Computed values

* cyclo[C(CH2CH3)CH2CH2CH2CH2CH2]* on Ru(0001): r2SCAN+rVV10//rev-vdW-DF2 (remark: the same calculation in rev-vdW-DF2 missed its lab check) formation energy referenced to gas-phase CH4 and H2 5.24 eV